Calculations on thiophene adsorbed on bare Ge(100), with buckled dimers (p(2×2)) (coverage 0.78 per nm², intact) with RPBE-D3//r²SCAN+rVV10 (remark: the same calculation in r2SCAN+rVV10 missed its lab check) yield an adsorbate binding energy Eb (more negative = stronger binding) of -0.58 eV.
Calculations on SiCl2 adsorbed on Ir(111)-(2×2)-O with 0.25 ML O in fcc hollows (coverage 0.98 per nm², intact) with r²SCAN+rVV10 (remark: not checked against measurements; a bond of the surface opens) yield an adsorbate binding energy Eb (more negative = stronger binding) of -4.42 eV.
With HSE06-D3//r²SCAN+rVV10, we obtain for SiMe3Cl adsorbed on bare rutile TiO2(110) (coverage 0.87 per nm², intact) (remark: not checked against measurements; depends on the slab's thickness; at best metastable, as a reacted form is lower in r2SCAN+rVV10) an adsorbate binding energy Eb (more negative = stronger binding) of -1.10 eV.
With ωB97M-V//r²SCAN+rVV10, we obtain for Zr(MeCp)2Me(OMe) adsorbed on α-cristobalite SiO2(101) with 4.9 single silanols per nm² (coverage 0.61 per nm², intact) (remark: the same calculation in r2SCAN+rVV10 missed its lab check) an adsorbate binding energy Eb (more negative = stronger binding) of -1.18 eV.
With rev-vdW-DF2//r²SCAN+rVV10, we obtain for Ta(NMe2)5 adsorbed on β-Si3N4(0001) with 6.0 OH and 6.0 NH per nm² (coverage 0.67 per nm², intact) (remark: not checked against measurements; the surface is metastable, as it has a lower form; at best metastable, as a reacted form is lower in r2SCAN+rVV10) an adsorbate binding energy Eb (more negative = stronger binding) of -0.77 eV.
With r²SCAN+rVV10//rev-vdW-DF2, we obtain for HF on O/Rh(111) at an O precoverage of 11.9 atoms/nm² (1.01 nm² cell) (remark: the same calculation in rev-vdW-DF2 missed its lab check on clean surfaces; the slab's lower magnetic state isn't used) an adsorption energy ΔE_ads (exothermic negative) of -0.28 eV and a ΔE_ads relative to the clean surface (positive = weaker adsorption) of -0.03 eV.
Calculations on RuO4 adsorbed on chlorinated m-HfO2(-111) (2.3 nm⁻² terminal Cl, 6.9 nm⁻² bridging Cl) (coverage 0.76 per nm², intact) with HSE06-D3//r²SCAN+rVV10 (remark: not checked against measurements) yield an adsorbate binding energy Eb (more negative = stronger binding) of -0.47 eV.
With r²SCAN+rVV10//rev-vdW-DF2, we obtain for atomic Cl adsorbed on Si-terminated ZrSi2(021) (axes c < a < b) (remark: the same calculation in rev-vdW-DF2 missed its lab check) an adsorption energy ΔE_ads (exothermic negative) of -4.04 eV and a formation energy w.r.t. HCl(g) + H2(g) of -1.77 eV.
With rev-vdW-DF2//r²SCAN+rVV10, we obtain for atomic O adsorbed on bare InP(110) (coverage 0.68 per nm²) (remark: the same calculation in r2SCAN+rVV10 missed its lab check) an adsorbate binding energy Eb (more negative = stronger binding) of -4.88 eV and an Ead referenced to 0.5 O2 of -1.80 eV.
With r²SCAN+rVV10, we obtain for Pt(acac)2 precursor on bare Cu(111) (coverage 0.67 per nm², intact) (remark: this method missed its lab check) an adsorbate binding energy Eb (more negative = stronger binding) of -2.08 eV.
Calculations on trisilylamine adsorbed on a free monolayer of MoS2 (coverage 0.72 per nm², intact) with RPBE-D3//r²SCAN+rVV10 (remark: not checked against measurements) yield an adsorbate binding energy Eb (more negative = stronger binding) of -0.58 eV.
Calculations on Si-terminated PtSi(011) slab (axes b < a < c) carrying adsorbed CH3F with rev-vdW-DF2 (remark: this method missed its lab check) yield an adsorption energy ΔE_ads (exothermic negative) of -0.21 eV and a ΔE_form with CH4, HF and H2 gases as the energy reference of 0.90 eV.
Calculations on AlClI2 adsorbate on the aluminum-terminated (001) face of θ-CuAl2 with optB88-vdW//rev-vdW-DF2 (remark: the same calculation in rev-vdW-DF2 missed its lab check) yield an adsorption energy ΔE_ads (exothermic negative) of -2.21 eV and a formation energy relative to Al(s), HCl(g), HI(g) and H2(g) of -5.26 eV.
Calculations on benzotriazole adsorbed on hydroxylated α-Al2O3(0001), with 15.3 bridging OH per nm² (coverage 0.73 per nm², intact) with ωB97M-V//r²SCAN+rVV10 (remark: not checked against measurements) yield an adsorbate binding energy Eb (more negative = stronger binding) of -1.04 eV.
Calculations on RuO2(ads) on CO-precovered Ru(0001) with a CO areal density of 7.9 × 10^14 cm⁻² (1.02 nm² cell) with RPBE//rev-vdW-DF2 (remark: the same calculation in rev-vdW-DF2 missed its lab check on clean surfaces) yield an adsorption energy ΔE_ads (exothermic negative) of -2.38 eV and a ΔE_ads relative to the clean surface (positive = weaker adsorption) of 1.15 eV.
Calculations on Hf(NMe2)4 adsorbed on TiN(111), with a full layer of NH in the places of the next N (coverage 0.68 per nm², intact) with rev-vdW-DF2 (remark: not checked against measurements; an idealized termination) yield an adsorbate binding energy Eb (more negative = stronger binding) of -0.71 eV.